Simulation summary

BaAgInF6 (P312), p-type transport
functional: r²SCAN + spin-orbit coupling
remark: The holes are so heavy that they may hop rather than move in bands, which the calculation assumes
Seebeck coefficient at 300 K (doping 1e+18 per cm³): 835 μV/K
Seebeck coefficient at 300 K (doping 1e+19 per cm³): 637 μV/K
Seebeck coefficient at 300 K (doping 1e+20 per cm³): 438 μV/K
Seebeck coefficient at 300 K (doping 1e+21 per cm³): 240 μV/K

IrSb3 (Im-3), holes
functional: HSE06 + spin-orbit coupling
Seebeck coefficient at 300 K (doping 1e+18 per cm³): 197 μV/K
Seebeck coefficient at 300 K (doping 1e+19 per cm³): 67 μV/K
Seebeck coefficient at 300 K (doping 1e+20 per cm³): 23 μV/K

LaInPO (R-3m), holes
functional: r²SCAN + spin-orbit coupling
Seebeck coefficient at 300 K (doping 1e+18 per cm³): 602 μV/K
Seebeck coefficient at 300 K (doping 1e+19 per cm³): 404 μV/K
Seebeck coefficient at 300 K (doping 1e+20 per cm³): 209 μV/K
Seebeck coefficient at 300 K (doping 1e+21 per cm³): 55 μV/K

SrSnV2O8 (C2/c), p-type transport
functional: HSE06 + spin-orbit coupling
Seebeck coefficient at 300 K (doping 1e+18 per cm³): 698 μV/K
Seebeck coefficient at 300 K (doping 1e+19 per cm³): 500 μV/K
Seebeck coefficient at 300 K (doping 1e+20 per cm³): 304 μV/K
Seebeck coefficient at 300 K (doping 1e+21 per cm³): 125 μV/K

Mg6Bi2AsN (Fm-3m), free carriers (electrons)
functional: HSE06 + spin-orbit coupling
Seebeck coefficient at 300 K (doping 1e+18 per cm³): -111 μV/K
Seebeck coefficient at 300 K (doping 1e+19 per cm³): -57 μV/K
Seebeck coefficient at 300 K (doping 1e+20 per cm³): -84 μV/K

BiTeSe (C2/m), electrons
functional: HSE06 + spin-orbit coupling
Seebeck coefficient at 300 K (doping 1e+18 per cm³): -395 μV/K
Seebeck coefficient at 300 K (doping 1e+19 per cm³): -212 μV/K
Seebeck coefficient at 300 K (doping 1e+20 per cm³): -74 μV/K
Seebeck coefficient at 300 K (doping 1e+21 per cm³): -53 μV/K

TbH2Br (R-3m), p-type transport
functional: hybrid DFT (HSE06)
Seebeck coefficient at 300 K (doping 1e+18 per cm³): 419 μV/K
Seebeck coefficient at 300 K (doping 1e+19 per cm³): 222 μV/K
Seebeck coefficient at 300 K (doping 1e+20 per cm³): 52 μV/K

BaGa2(P2O7)2 (P-1), p-type transport
functional: r²SCAN + spin-orbit coupling
remark: The holes are so heavy that they may hop rather than move in bands, which the calculation assumes
Seebeck coefficient at 300 K (doping 1e+18 per cm³): 712 μV/K
Seebeck coefficient at 300 K (doping 1e+19 per cm³): 514 μV/K
Seebeck coefficient at 300 K (doping 1e+20 per cm³): 317 μV/K
Seebeck coefficient at 300 K (doping 1e+21 per cm³): 126 μV/K

C9H9Br2CuN2 (C2/m), free carriers (electrons)
functional: HSE06 + spin-orbit coupling
remark: The electrons are so heavy that they may hop rather than move in bands, which the calculation assumes
Seebeck coefficient at 300 K (doping 1e+18 per cm³): -714 μV/K
Seebeck coefficient at 300 K (doping 1e+19 per cm³): -516 μV/K
Seebeck coefficient at 300 K (doping 1e+20 per cm³): -317 μV/K
Seebeck coefficient at 300 K (doping 1e+21 per cm³): -121 μV/K

vanadium(V) oxide (V2O5) (Fdd2), free carriers (electrons)
functional: HSE06 + spin-orbit coupling
Seebeck coefficient at 300 K (doping 1e+18 per cm³): -684 μV/K
Seebeck coefficient at 300 K (doping 1e+19 per cm³): -486 μV/K
Seebeck coefficient at 300 K (doping 1e+20 per cm³): -290 μV/K
Seebeck coefficient at 300 K (doping 1e+21 per cm³): -116 μV/K

B32 NaIn, p-type transport
functional: r²SCAN + spin-orbit coupling
remark: The undoped crystal's own electrons and holes change the coefficient by 10 μV/K or more up to 10²¹ per cm³ at 300 K, up to 10²¹ at 600 K and up to 10²¹ at 900 K, and the second set's often at heavier doping and lower temperature too. Those values, of which some even have their sign reversed, hang on the overlap, and on giving electrons and holes the same relaxation time. r2SCAN can close a real gap. HSE06 gives these bands no gap
Seebeck coefficient at 300 K (doping 1e+18 per cm³): -13 μV/K
Seebeck coefficient at 300 K (doping 1e+19 per cm³): -13 μV/K
Seebeck coefficient at 300 K (doping 1e+20 per cm³): -12 μV/K
Seebeck coefficient at 300 K (doping 1e+21 per cm³): 7 μV/K

Ba(ClO4)2 (Fddd), electrons
functional: HSE06 + spin-orbit coupling
Seebeck coefficient at 300 K (doping 1e+18 per cm³): -427 μV/K
Seebeck coefficient at 300 K (doping 1e+19 per cm³): -238 μV/K
Seebeck coefficient at 300 K (doping 1e+20 per cm³): -125 μV/K
Seebeck coefficient at 300 K (doping 1e+21 per cm³): -114 μV/K

Sr5Bi2OS (P4/mmm), holes
functional: r²SCAN + spin-orbit coupling
remark: The undoped crystal's own electrons and holes change the coefficient by 10 μV/K or more up to 10¹⁸ per cm³ at 900 K, and the second set's often at heavier doping and lower temperature too. Those values hang on the gap, and on giving electrons and holes the same relaxation time. r2SCAN usually makes a gap too narrow. HSE06 gives these bands a gap of 0.90 eV
Seebeck coefficient at 300 K (doping 1e+18 per cm³): 331 μV/K
Seebeck coefficient at 300 K (doping 1e+19 per cm³): 155 μV/K
Seebeck coefficient at 300 K (doping 1e+20 per cm³): 34 μV/K

FeAsSe (P21/c), electrons
functional: r²SCAN + spin-orbit coupling
remark: The undoped crystal's own electrons and holes change the coefficient by 10 μV/K or more up to 10¹⁹ per cm³ at 600 K and up to 10²⁰ at 900 K, and the second set's often at heavier doping and lower temperature too. Those values hang on the gap, and on giving electrons and holes the same relaxation time. r2SCAN usually makes a gap too narrow
Seebeck coefficient at 300 K (doping 1e+18 per cm³): -634 μV/K
Seebeck coefficient at 300 K (doping 1e+19 per cm³): -437 μV/K
Seebeck coefficient at 300 K (doping 1e+20 per cm³): -247 μV/K
Seebeck coefficient at 300 K (doping 1e+21 per cm³): -112 μV/K

ScInSe3 (Cmc21), p-type transport
functional: HSE06 + spin-orbit coupling
Seebeck coefficient at 300 K (doping 1e+18 per cm³): 458 μV/K
Seebeck coefficient at 300 K (doping 1e+19 per cm³): 265 μV/K
Seebeck coefficient at 300 K (doping 1e+20 per cm³): 101 μV/K
Seebeck coefficient at 300 K (doping 1e+21 per cm³): 32 μV/K

SrTi4(PO4)6 (R-3), p-type transport
functional: r²SCAN + spin-orbit coupling
remark: The holes are so heavy that they may hop rather than move in bands, which the calculation assumes
Seebeck coefficient at 300 K (doping 1e+18 per cm³): 785 μV/K
Seebeck coefficient at 300 K (doping 1e+19 per cm³): 586 μV/K
Seebeck coefficient at 300 K (doping 1e+20 per cm³): 388 μV/K
Seebeck coefficient at 300 K (doping 1e+21 per cm³): 184 μV/K